{"compound": "stannite-type silver zinc tin sulfide", "system": "+1.5% (001) biaxial strain", "method": "BEEF-vdW", "lowest ω_opt(Γ) (< 0 if imaginary) [cm-1]": 43.62}
{"compound": "CdO (cadmium oxide)", "space_group": "Fm-3m", "system": "uniaxial strain ∥ [001]: -2.4%, transverse dimensions constant", "method": "LDA", "lowest ω_opt(Γ) (< 0 if imaginary) [cm-1]": 284.8}
{"compound": "Mg2SeTe", "space_group": "P4/mmm", "method": "GGA-PBEsol", "lowest ω_opt(Γ) (< 0 if imaginary) [cm-1]": 38.54}
{"compound": "Ga4InP4Sb", "space_group": "R3m", "method": "GGA-PBEsol", "lowest ω_opt(Γ) (< 0 if imaginary) [cm-1]": 36.47, "directionally averaged lattice thermal conductivity κ_L at room temperature [W m⁻¹ K⁻¹]": 17.89, "lattice thermal conductivity κ_⊥ (normal to c) at room temperature [W m⁻¹ K⁻¹]": 21.33, "Tr(κ_L)/3 at room temperature with zero isotopic mass variance [W m⁻¹ K⁻¹]": 18.32}
{"compound": "PtSnS2Te2", "space_group": "P3m1", "system": "+2% biaxial strain parallel to (0001), zero out-of-plane strain", "method": "rVV10", "remark": "doubtful: it relaxed to a cell whose proportions differ from the given one's by over 8%", "lowest ω_opt(Γ) (< 0 if imaginary) [cm-1]": 22.19}
{"compound": "Sn2LiNaBr6", "space_group": "R3", "method": "r²SCAN+D3(BJ)-ATM", "lowest ω_opt(Γ) (< 0 if imaginary) [cm-1]": 39.00, "orientationally averaged electronic relative permittivity ε_r,∞": 4.128, "directionally averaged long-wavelength refractive index": 2.032, "optical anisotropy Δn (n_e − n_o)": -0.014}
{"compound": "V3S5Se", "space_group": "P3m1", "method": "rVV10", "lowest ω_opt(Γ) (< 0 if imaginary) [cm-1]": 25.37}
{"compound": "B19 IrW", "system": "+1.6% biaxial strain parallel to (001), zero out-of-plane strain", "method": "r²SCAN", "lowest ω_opt(Γ) (< 0 if imaginary) [cm-1]": 72.80}
{"compound": "Cd4PbS3Se2", "space_group": "C2/m", "method": "PET-OMat-S (machine-learned potential)", "lowest ω_opt(Γ) (< 0 if imaginary) [cm-1]": 29.16}
{"compound": "Na8SF6", "space_group": "R-3", "method": "HSE", "lowest ω_opt(Γ) (< 0 if imaginary) [cm-1]": 67.99}
{"compound": "In3Ni2", "space_group": "P-3m1", "system": "-1% (11-20) biaxial strain", "method": "r²SCAN", "lowest ω_opt(Γ) (< 0 if imaginary) [cm-1]": 112.8}
{"compound": "Sb4Se3", "space_group": "R-3m", "system": "at p = 3 GPa", "method": "r²SCAN+D3(BJ)", "lowest ω_opt(Γ) (< 0 if imaginary) [cm-1]": 37.77}
{"compound": "Ba2AuP", "space_group": "Fm-3m", "method": "vdW-DF2", "lowest ω_opt(Γ) (< 0 if imaginary) [cm-1]": 62.36}
{"compound": "W2Co2TiHf", "space_group": "Imm2", "method": "PET-OMat-S (machine-learned potential)", "lowest ω_opt(Γ) (< 0 if imaginary) [cm-1]": 63.53}
{"compound": "ilmenite-type MgGeO3", "space_group": "R-3", "method": "r²SCAN+D3(BJ)", "lowest ω_opt(Γ) (< 0 if imaginary) [cm-1]": 215.6, "directionally averaged lattice thermal conductivity κ_L at room temperature [W m⁻¹ K⁻¹]": 19.19, "lattice thermal conductivity κ_⊥ (normal to c) at room temperature [W m⁻¹ K⁻¹]": 20.41, "phonon thermal conductivity along the c-axis at room temperature [W m⁻¹ K⁻¹]": 16.76, "Tr(κ_L)/3 at room temperature with zero isotopic mass variance [W m⁻¹ K⁻¹]": 19.77}
{"compound": "Zn3Pd2Mg", "space_group": "P6/mmm", "method": "vdW-DF-C09", "lowest ω_opt(Γ) (< 0 if imaginary) [cm-1]": 23.30}